According to r2SCAN on HSE06 geometries, Ruᵢ in c-Si (charge 0, spin 1, about Td symmetry, nucleus: Si with 4 Si at 2.35 to 2.36 Å, 5.93 Å from the atom with the most spin, mean of 12 alike) (remark: the isotropic part lacks core polarization) has an isotropic ²⁹Si hyperfine coupling a of -2.91 MHz and an axial ²⁹Si hyperfine coupling b (A∥ = a + 2b) of -0.38 MHz. According to HSE06, Oᵢ in low quartz (SiO₂) (charge +1, spin 1/2, about C1 symmetry, nucleus: Si with 4 O at 1.60 to 1.63 Å, 4.03 Å from the atom with the most spin) (remark: the isotropic part lacks core polarization) has an isotropic ²⁹Si hyperfine coupling a of 0.73 MHz and an axial ²⁹Si hyperfine coupling b (A∥ = a + 2b) of -0.20 MHz. At the PBEsol on HSE06 geometries level, Oᵢ in beta-Si₃N₄ (charge +1, spin 1/2, about C1 symmetry, nucleus: Si with 4 N at 1.69 to 1.80 Å, 1.8 Å from the atom with the most spin, the higher in isotropic coupling's size of 2 such) (remark: the isotropic part lacks core polarization) shows an isotropic ²⁹Si hyperfine coupling a of 14.1 MHz and an axial ²⁹Si hyperfine coupling b (A∥ = a + 2b) of -0.08 MHz. At the PBEsol on HSE06 geometries level, F_C in β-SiC (3C polytype, charge +2, spin 1/2, about C3v symmetry, nucleus: Si with 1 F at 1.82 Å and 3 C at 1.83 Å, 3.54 Å from the atom with the most spin) (remark: probably depends on the cell's size; the isotropic part lacks core polarization) shows an isotropic ²⁹Si hyperfine coupling a of -6.33 MHz and an axial ²⁹Si hyperfine coupling b (A∥ = a + 2b) of -5.16 MHz.